| formula | space group | case | method | remark | result |
|---|---|---|---|---|---|
| amorphous InGaZnO4 of low density (5.53 g/cm³) | - | O atom (neighbours Zn at 2.04 Å (which has 5 O), Zn at 2.06 Å (4 O), In at 2.07 Å (5 O), In at 2.10 Å (5 O)), defect-free, quenched sample 3, 1 eV broadening, energy scale calibrated to ZnO's measured peak | r²SCAN with a full core hole | such values missed their lab check; a learned potential made the glass | onset of the O K-edge absorption (where the cross-section reaches 0.25 Mb) 531.75 eV; centroid of the O K-edge absorption (over 528 to 548 eV) 538.30 eV; peak energy of the O K-edge absorption (1st of 4 peaks) 533.4 eV; peak energy of the O K-edge absorption (2nd of 4 peaks) 535.1 eV; peak energy of the O K-edge absorption (3rd of 4 peaks) 537.2 eV; peak energy of the O K-edge absorption (4th of 4 peaks) 544.9 eV |
| GaN(0001) surface with hydrogen adatoms | - | reaction SiH4(g) + H* → SiH3* + H2(g) (exchange with a surface group; the molecule's Si atom gives one of its own H atoms to the leaving group, and takes the surface's) at a surface Ga atom, H on three top atoms in four, 1.05 nm² cell | HSE06-D3(BJ)//r²SCAN+rVV10 | not checked against measurements | adsorption energy before reaction (negative if bound) -0.70 eV; reaction energy (from the separated reactants to the separated products) -0.28 eV; reaction energy (from the separated reactants to the adsorbed products, before desorption) -0.53 eV; desorption energy of the gaseous product 0.25 eV |
| In-Ga-O in the amorphous phase (In:Ga at. ratio 3:1) | - | O atom (bonded to 2 In and 1 Ga; 1.70 Å from the defect) at an O vacancy holding two H (charge +2; as one H on metal and a hydroxyl; the missing O was bonded to 1 In and 2 Ga; nearest metals Ga at 1.7 Å, Ga at 2.2 Å, In at 2.4 Å, In at 3.2 Å and Ga at 3.4 Å) | r2SCAN | not checked against measurements; a learned potential made the glass; includes a lasting rearrangement of the glass; without the cell's charged background, about 0.2 eV higher per unit of positive charge; with the core hole its sign may differ | initial-state O 1s binding-energy shift (relative to its element's mean in the defect-free film) -0.06 eV; initial-state O 1s binding-energy shift (relative to the same atom without the defect) 0.04 eV |
| amorphous 2:1:1 indium-gallium-zinc oxide | - | Ga atom (bonded to 4 O; 2.40 Å from the defect) at an O vacancy holding two H (charge +2; as one H on metal and a hydroxyl; the missing O was bonded to 2 Ga and 1 Zn; nearest metals Ga at 1.8 Å, Ga at 1.9 Å, Zn at 2.1 Å, Ga at 2.5 Å and Ga at 3.7 Å) | r2SCAN | such values missed their lab check; a learned potential made the glass | quadrupole coupling C_Q of ⁷¹Ga -11.0 MHz; field-gradient asymmetry η 0.41 |
| CH3C(CH3)O adsorbed on Rh(111) | - | - | rev-vdW-DF2 | - | shortest bond from adsorbate C to surface Rh 2.11 Å; shortest bond from adsorbate O to surface Rh 2.15 Å; C-C bond length within the adsorbate 1.52 Å; C-O bond length within the adsorbate 1.40 Å |
| amorphous 10:1:1 indium-gallium-zinc oxide | - | In atom (bonded to 5 O at 2.07 to 2.20 Å), defect-free, quenched sample 2 | LAK on r²SCAN geometries | such values missed their lab check, which had only other elements; a learned potential made the glass | quadrupole coupling C_Q of ¹¹⁵In -159 MHz |
| phenol adsorbed on bare NiAl(110) | - | coverage 1.08 per nm², intact | r²SCAN+rVV10 | - | shortest bond from adsorbate O to surface Al 2.19 Å; largest change in C-O bond length on adsorption 0.032 Å; largest change in O-H bond length on adsorption 0.013 Å |
| reaction SiBr2(g) + e⁻ → SiBr(g) + Br⁻(g) | - | - | B2GP-PLYP-D3(BJ)//ωB97X-D3(BJ) | not checked against measurements | thermochemical threshold energy at 0 K 0.42 eV |
| α-cristobalite SiO2(101) with 4.9 single silanols per nm² | - | etch step (*O)2SiF2 + CH2F2(g) → (*O)SiF3 + *OCH2F (CH2F2 breaking the Si-O back bond; once the site has reacted with 1 HF), 1.63 nm² cell | transition-state theory on rev-vdW-DF2//r²SCAN+rVV10 | r2SCAN+rVV10 missed its lab check on barriers | log10 of the rate of crossing the barrier in s⁻¹ (from the gas at 1 Torr, per free site, 25 °C) -31.4; log10 of the rate of crossing the barrier in s⁻¹ (from the gas at 1 Torr, per free site, 250 °C) -17.4; log10 of the rate of crossing the barrier in s⁻¹ (from the gas at 1 Torr, per free site, 600 °C) -9.6; log10 of the rate constant of crossing the barrier in s⁻¹ (from the adsorbed state, 25 °C) -24.9; log10 of the rate constant of crossing the barrier in s⁻¹ (from the adsorbed state, 250 °C) -9.4; log10 of the rate constant of crossing the barrier in s⁻¹ (from the adsorbed state, 600 °C) -1.0 |
| Si0.5Ge0.5(100), with OH on each dimer's Si and H on its Ge, on alternate sides of the row | - | reaction aniline → NHPh* + H* (by N-H scission, opening one of the surface's Si-Ge bonds), 1.22 nm² cell | optB88-vdW//r²SCAN+rVV10 | not checked against measurements; one random arrangement of the alloy | reaction energy (from the separated reactants to the adsorbed products, with the surface annealed) -0.89 eV |
| α-aluminium oxide | R-3c, #167 | hydrogen in an interstitial position adjacent to substitutional nitrogen on the oxygen site (H_i–N_O), charge +1, spin 1/2, about C1 symmetry, nucleus: O with 4 Al at 1.86 to 1.99 Å, 2.74 Å from the atom with the most spin | r²SCAN on HSE06 geometries | - | quadrupole coupling eQVzz/h of ¹⁷O 1.87 MHz; net spin on the atom (in its Voronoi cell) 0.049 electrons |
| O-site vacancy in 1:1 Ga:Zn amorphous oxide (cation atomic ratio) | - | 162-atom sample no. 5 | HSE06 (relaxed in HSE06) + transition-state theory with r²SCAN prefactors | a learned potential made the glass; not checked against measurements; a lower path may be missing | log10 of the defect's diffusivity in cm²/s (at 100 °C, Fermi level at the conduction band minimum, with trapping at charge 0) -27.3; log10 of the defect's diffusivity in cm²/s (at 200 °C, Fermi level at the conduction band minimum, with trapping at charge 0) -21.7; log10 of the defect's diffusivity in cm²/s (at 300 °C, Fermi level at the conduction band minimum, with trapping at charge 0) -18.1; log10 of the defect's diffusivity in cm²/s (at 400 °C, Fermi level at the conduction band minimum, with trapping at charge 0) -15.6 |
| neutral Ga atom interacting with a neutral Tc atom in vacuum | - | lowest electronic state found, head-on collision, by centre-of-mass energy | scalar-relativistic PBE0 | not checked against measurements | distance of closest approach (at 1000 eV) 0.613 Å; distance of closest approach (at 3000 eV) 0.440 Å |
| surface reaction SiH3Cl_ad → SiH2Cl_ad + H_ad on Si-terminated MoSi2(112) (tetragonal phase) in the presence of 12.1 coadsorbed O per nm² | - | 1.24 nm² cell | harmonic transition-state theory on optB88-vdW//rev-vdW-DF2 | the same calculation in rev-vdW-DF2 missed its lab check on clean surfaces' barriers; the surface itself rearranges; the layer has a lower arrangement that the search missed; may include a further rebuilding of the surface | log10 of the forward rate constant in s⁻¹ (200 °C) -1.5; log10 of the forward rate constant in s⁻¹ (300 °C) 0.9; log10 of the forward rate constant in s⁻¹ (400 °C) 2.7; log10 of the backward rate constant in s⁻¹ (300 °C, per site at unit coverages) 1.1 |
| a free-standing (112) film of 8 cation layers cut from tetragonal (P42/nmc) ZrO2 | - | indexed on a 3.6 × 3.6 × 5.2 Å cell, with 4 H2O taken up on each face per 37 Å² cell | LDA on r²SCAN+rVV10 geometries | the same calculation in r2SCAN+rVV10 missed its lab check; it may have no barrier to the lower form; only metastable | surface energy (mean of both faces, relative to the crystal and free H2O at 0 K) -1.09 J/m²; energy change from the bare film (per H2O taken up, negative if favorable) -1.664 eV |
| Mo(110)-(2×1) with 0.5 ML of O in threefold hollow sites | - | surface Mo atom (bonded to 2 O and 10 Mo, and to Cl of the adsorbate; 1.1 Å below the adsorbate-free surface's top heavy atom) beside reacted SiMe3Cl (split into C3H9Si (on O) and Cl (on Mo)), coverage 0.89 per nm² | PBEsol ΔSCF on r²SCAN+rVV10 geometries | its lab check passed, but had no case like this; other products may be lower | core-level Mo 3d5/2 binding energy (from the Fermi level, calibrated to one measured line) 228.27 eV; core-level Mo 3d5/2 binding-energy shift (relative to the substrate's own line) 0.37 eV |
| the reaction SiCl3* → SiCl2* + Cl* on Co/Si-terminated CoSi(100) | - | - | RPBE//rev-vdW-DF2 | the top lies below the separated reactants or products | activation barrier from the adsorbed reactant 0.10 eV |
| aqueous equilibrium [Cu(SO4)(H2O)5] + SO4²⁻ ⇌ [Cu(SO4)2(H2O)4]²⁻ + H2O | - | ligand, in any protonation state: sulfate | LC-ωPBE-D3(BJ)/SMD//B3LYP-D4 with no outer waters | the same calculation in ωB97M-V/SMD missed its lab check; the method's mean absolute error on like measurements is 8.8 log units | log10 of the binding constant at 25 °C 8.4 |
| rutile stannic oxide | P42/mnm, #136 | hydrogen in an interstitial position (H_i), in its lowest form at each charge | DD-r²SCAN | not checked against measurements | lowest principal value of the elastic dipole (positive if it expands the crystal) (charge +1, Fermi level at the valence band top) -2.8 eV; middle principal value of the elastic dipole (positive if it expands the crystal) (charge +1, Fermi level at the valence band top) 3.0 eV; highest principal value of the elastic dipole (positive if it expands the crystal) (charge +1, Fermi level at the valence band top) 8.2 eV |
| Si(100)-(2×1):H with one H per dimer atom | - | reaction Si-H* + Si2H6 → Si-SiH3* + SiH4, 1.18 nm² cell | rev-vdW-DF2//r²SCAN+rVV10 | not checked against measurements | reaction energy (from the separated reactants to the adsorbed products) -0.47 eV; reaction energy (from the separated reactants to the separated products) -0.32 eV; desorption energy of the gaseous product 0.15 eV |
| H2SO4-assisted hydrolysis of the Si–N bond in the silicon nitride cluster model Si(NH2)3-NH2 in aqueous solution | - | 3 further explicit waters, etchant at 1 mol/L, its parts already together, associative path | B3LYP-D4/C-PCM | this method missed its lab check; ωB97M-V's Si-N barriers are far below those from measured etch rates | Gibbs energy rise at 25 °C (between the two points that set ωB97M-V's barrier) 34.3 kJ/mol |
| Co monomer on Au(111) | - | - | RPBE | the same calculation in r2SCAN+rVV10 missed its lab check on barriers | hopping diffusion barrier in the easiest direction 0.081 eV |
| MnP-type NiSi (101) twin boundary with Cl in place of Si | - | 0.99 solute atoms per nm² | PBEsol | not checked against measurements; a lower structure may exist | segregation energy from the same sort of site in bulk NiSi (negative if bound) (most stable site) -0.51 eV |
| amorphous 1:1:4 indium-gallium-zinc oxide | - | O atom (bonded to 1 In and 3 Zn; 3.71 Å from the defect) at interstitial H (charge +1; as a hydroxyl; nearest metals Zn at 2.3 Å, Zn at 2.5 Å, Zn at 2.5 Å, In at 2.6 Å and Ga at 2.7 Å) | r2SCAN | such values missed their lab check; a learned potential made the glass | quadrupole coupling C_Q of ¹⁷O 3.09 MHz; field-gradient asymmetry η 0.72 |
| amorphous Si3N4 with 4.3 NH2 and 4.3 NH per nm² | - | RuO4 adsorbed on a full inhibitor layer of hexafluoroacetylacetone (enol) (bound by Hhfac + NH2* → C5HO2F6* + NH3; 1.7 per nm²), 1.16 nm² cell | transition-state theory on rev-vdW-DF2//r²SCAN+rVV10 | not checked against measurements; one patch of a glass that a learned potential made; the slab has a lower form; with estimated vibrations | log10 of the rate constant of molecular desorption in s⁻¹ (150 °C) 12.5 |
| extra magnesium atom in organosilicate glass (SiCOH) in which every Si bears one methyl group | - | Fermi level at mid-gap | HSE06 on r²SCAN geometries | not checked against measurements; the glass is a bond-switching model | most stable charge state 2 e |
| W | Im-3m | free-standing 3.01 nm thick (100) film, 19 atomic layers, 300 K, current along [001] | PBEsol + non-self-consistent spin-orbit coupling on rescaled r²SCAN geometries | not checked against measurements | ballistic conductance per width 22.9 G₀/nm; ballistic conductance per cross-sectional area 0.591 ×10¹⁵ S/m²; ratio to the bulk's ballistic conductance per area 0.664; ratio to the bulk's conductivity (at the same constant relaxation time) 0.376 |
| SiH3I* → SiH3* + I* step on a TiSi(210) slab | - | - | non-spin-polarized r²SCAN+rVV10//rev-vdW-DF2 in VASP | the same calculation in rev-vdW-DF2 missed its lab check; these minima needn't be the lowest | forward barrier from the local minimum just before the transition state 0.009 eV; reverse barrier from the local minimum just after the transition state 0.099 eV |
| monoclinic (P21/c) ZrO2 with Y on 12.5% and Ti on 6.25% of cation sites and compensating vacancies on 3.12% of O sites | - | stress-free, one quasi-random Zr26Y4Ti2O62 cell | LDA | not checked against measurements | shortest edge of the pseudocubic cell 5.124 Å; middle edge of the pseudocubic cell 5.192 Å; longest edge of the pseudocubic cell 5.230 Å |
| a C dangling bond (backed by three Si) near the interface of Al2O3 on 4H-SiC(0001) | - | 0.9 Å into the 4H-SiC from interface 2, the C face, (000-1), of 4H-SiC against Al2O3, total charge 0, reaction: C• + H2 → C-H + H | HISS | one path at one site in one model; the released atom ends up bonded, not free; the products have a lower arrangement; the same calculation in HSE06 missed its lab check | reverse barrier 0.35 eV; reaction energy (final less initial state) -0.25 eV |
| HBr adsorbed on single-layer MoS2 without a substrate | - | coverage 0.72 per nm², intact | rev-vdW-DF2//r²SCAN+rVV10 | not checked against measurements | adsorption energy (negative if bound) -0.18 eV |
| bare Ru(0001) slab | - | tetrakis(ethylmethylamido)hafnium adsorbed on a full inhibitor layer of acetylacetone (enol) (bound by Hacac → C5H7O2* + ½ H2; 2.5 per nm²), 1.57 nm² cell | optB88-vdW//r²SCAN+rVV10 | not checked against measurements | molecular adsorption energy (negative if bound) -1.42 eV |